Mg impurity in the Σ5 (001) twist GB of fcc Rh, one solute atom per 0.72 nm² by DFT (r2SCAN) (remark: this method missed its lab check) → energy change on moving the solute from a substitutional site in bulk Rh to the most stable segregation site -0.42 eV